Calculated properties

transition-state theory on rev-vdW-DF2 on r2SCAN+rVV10 geometries run on one Si atom on free-standing graphene bearing a 21.8° tilt boundary built from pentagons and heptagons (remark: not checked against measurements; bonds of the sheet break open; a lower site may be missing; the atom probably desorbs more easily than it passes; rough, by a factor of ten or more; no tunnelling) finished: decimal logarithm of the 25 °C crossing rate in s⁻¹ over the through-sheet barrier from the as-landed state = -53.3, decimal logarithm of the 400 °C crossing rate in s⁻¹ over the through-sheet barrier from the as-landed state = -16.9
HSE06 ΔSCF on r2SCAN+rVV10 geometries run on fluorinated monoclinic ZrO2(001), with 7.5 bridging F per nm², C atom (in C3H9Si; bonded to 3 H and Si; C-Si 1.87 Å) of reacted SiMe3Cl (split into C3H9Si (on O) and Cl (on Zr)), coverage 0.93 per nm² (remark: its lab check passed, but had no case like this; other products may be lower) finished: EB(C 1s) (adsorbate-free surface E_vac = 0, calibrated to one experimental line) = 289.58 eV
DFT-r2SCAN run on platinum dialuminide [Fm3̄m, #225], bound I–vacancy pair, with the vacancy on the Pt site, (remark: not checked against measurements; the lowest interstitial has a host atom off its site, which may take a high barrier to reach; in the undisturbed crystal it would dissolve less, bind to vacancies much more strongly and perhaps move faster) finished: log10 of the vacancy concentration per host atom required to trap 50% of the I at 100 °C = -36.7, log10 of the vacancy concentration per host atom required to trap 50% of the I at 400 °C = -20.2, log10 of the vacancy concentration per host atom required to trap 50% of the I at 800 °C = -12.6
HSE06 + one-dimensional multiphonon theory run on ordered Hf₀.₅Zr₀.₅O₂ [Pc, #7], Ta_Hf-Hᵢ, net spin 1 μB at charge +1 and 0 μB at charge 0, in a metastable form at charge +1 (remark: one charge is never the lowest (negative U); a lower electronic state was found; one vibration describes it poorly; other routes probably dominate; near or past the s-wave limit, so it only shows fast capture; such values missed their lab check badly, and real capture can be far faster) finished: direct nonradiative multiphonon electron capture cross section at T = 450 K, initial charge state +1 = 9.1e-15 cm²
TASK on r2SCAN geometries run on O-doped AlSb (F-43m, 2.7×10²⁰ cm⁻³, 1.56% of Sb sites substituted), periodic array of neutral dopants, at the undoped r2SCAN+rVV10 lattice, site symmetry 3m, no spin-orbit coupling (remark: not checked against measurements) finished: computed mean energy of the second-lowest majority-spin impurity band in the gap above the valence band edge = 1.88 eV, computed lowest energy of the second-lowest majority-spin impurity band in the forbidden gap, measured from the valence-band maximum = 1.65 eV, computed upper edge of the second-lowest majority-channel impurity band within the gap, above the valence-band edge = 2.05 eV, occupancy of the second-lowest majority-spin band of impurity states in the forbidden gap = 0.0 %, localisation on O of the next-to-lowest majority-spin impurity band in the gap = 5 %, projected weight on the oxygen dopant's neighbours of the second-lowest majority-spin impurity band in the band gap = 26 %
RPBE run on sigma-9 (114)[11̄0] symmetric tilt grain boundary in bcc W containing Cu, one solute atom per 0.85 nm² (remark: only its sign in r2SCAN was checked against measurements) finished: effect of solute on work of separation, per solute atom, Rice-Wang (positive = cohesion-enhancing, negative = embrittling), ground-state solute site on either fracture surface = -1.17 eV
G₀W₀@r2SCAN + r2SCAN relaxation energies run on cubic lanthana, Ptᵢ (remark: a lower state may be missing; spin-orbit coupling matters here, and is left out; less sure for a partly filled d or f shell; r2SCAN misplaces the host's 4f levels; the host's gap may be too narrow; the guest may have taken a host atom's site; not converged with the cell's size; not checked against measurements) finished: (0/2−) charge transition level above the VBM = 3.98 eV
r2SCAN on HSE06 geometries run on rutile titania, Ir_Ti, charge +2, spin 3/2, about D2h symmetry, nucleus: O with 1 Ir at 1.94 Å and 2 Ti at 2.01 to 2.02 Å, 1.94 Å from the atom with the most spin, mean of 2 alike (remark: in a test radical the isotropic part was over 25% off the all-electron value) finished: isotropic part of the ¹⁷O hyperfine tensor = -3.58 MHz, anisotropic ¹⁷O hyperfine coupling constant b (A∥ = a + 2b) = -3.18 MHz
DFT-PBEsol run on aluminum [Fm3̄m, #225], atomic fluorine adsorbed on the (111) surface, unreconstructed, with the B step (close-packed, with a triangular microfacet), on the vicinal (332) surface with terraces 13.1 Å wide, one F per 8.5 Å of step, with F in the terrace's middle, in an fcc hollow, bonded to 3 Al of the terrace (remark: not checked against measurements; on a coarse k-mesh; may be a saddle) finished: energy relative to the most stable mid-terrace site = 0.21 eV
r2SCAN on HSE06 geometries run on wurtzite gallium(III) nitride [P6₃mc, #186], Li_Ga-Liᵢ, charge +1, spin 1, about Cs symmetry, nucleus: Ga with 4 N at 1.92 to 1.94 Å, 1.94 Å from the atom with the most spin, mean of 2 alike (remark: the isotropic part lacks core polarization; in a test radical the isotropic part was over 25% off the all-electron value) finished: ⁶⁹Ga isotropic hyperfine coupling = -51.4 MHz, ⁶⁹Ga anisotropic hyperfine parameter b (A∥ = a + 2b) = 1.06 MHz
rev-vdW-DF2 run on bare Ru(0001), band of the antisymmetric C-H stretch of CH3 bonded to N (2 modes per cell) at the reacting site before the step SiMe3* → SiMe2* + Me* (earlier: SiMe3(NMe2) dissociates at its bond to NMe2), 1.0 nm² cell (remark: such values missed their lab check in r2SCAN+rVV10) finished: ω_harm (intensity-weighted mean) = 2929 cm⁻¹
rev-vdW-DF2//r2SCAN+rVV10 run on CF₂ on the (0001) face of α-quartz SiO₂ with 9.7 F per nm², coverage 0.70 per nm², intact (remark: not checked against measurements; at best metastable, as a reacted form is lower in r2SCAN+rVV10) finished: binding energy to the surface (negative if bound) = -0.17 eV
HSE06 on r2SCAN geometries run on non-crystalline In-Zn oxide of metal composition In:Zn = 1:5, O atom (bonded to 4 Zn; 3.84 Å from the defect) at interstitial H (charge +1; as a hydroxyl; nearest metals Zn at 2.2 Å, Zn at 2.4 Å, Zn at 2.6 Å, Zn at 2.7 Å and In at 2.8 Å) (remark: such values missed their lab check; a learned potential made the glass) finished: ¹⁷O QCC (C_Q) = -3.13 MHz
HISS run on zinc-blende SiGe [F-43m], P on Ge's site next to a vacancy of Si, an ordered alloy, net spin 2 μB at charge -1 and 1 μB at charge -2 (remark: the spin is unsure; such barriers missed their lab check, and real ones can be far lower) finished: nonradiative electron capture barrier in the Marcus approximation, charge state -1 before capture = 0.00 eV, Eb (Marcus), hole capture, q = -2 = 1.33 eV
PBE0-D3(BJ)//ωB97X-D3(BJ) run on gaseous VH(OEt)3, name: triethoxohydridovanadium (remark: not checked against measurements) finished: vertical ionization potential = 7.51 eV, adiabatic ionisation potential (AIP) for forming the rearranged cation = 6.07 eV, E(neutral) − E(anion) with both at the neutral equilibrium geometry = 0.44 eV, EA_adiab = 1.47 eV, vertical detachment energy of the anion = 2.24 eV
r2SCAN+rVV10 run on amorphous SnO2, reaction Sn-O + H2 → Sn-H + H-O of one molecule with one Sn-O bond, at one 2.05 Å bond picked for a low transition state, with the attacked Sn bonded to 5 O, and the leaving O to 3 Sn at angles of 102° and 131° to the bond, before the molecule comes (remark: a learned potential made the glass) finished: Bader charge on the attacked Sn atom = 2.50 e, partial charge (Bader) on the leaving O = -1.26 e